Crystal; Space group; Method; Remark; ΔE_f [eV per atom]
tetragonal Tl2ZnF4; I4/mmm; PET-MAD-S 1.6 (machine-learned potential); -; -2.2
monoclinic In5GaSe3S3; Cm; rev-vdW-DF2; doubtful: it includes the strain energy of another functional's geometry; -0.6
triclinic Fe2Pd2Ni3Pt3; P1; LDA; doubtful: it includes the strain energy of another functional's geometry; -0.1
hexagonal TaWS2Te2; P-6m2; LDA; -; -0.6
tetragonal InAl2P2As; I-4m2; r2SCAN; -; -0.6
AcOCl; P4/nmm; optPBE-vdW; doubtful: it includes the strain energy of another functional's geometry; -3.5
tetragonal Ba4CuAgAu8Sb6; I-42m; PBEsol; -; -0.6
ScRuSi; P-62m; PBEsol; -; -1.0